compound & space group & system & functional & volume [Å³/atom] \\
\hline
CoPtPd2Si4 & Pm & - & DFT (PBE) & 14.3 \\
ZrAl3-type Pd3In & I4/mmm & started as I4/mmm (form 1) & DFT (PBEsol) & 15.6 \\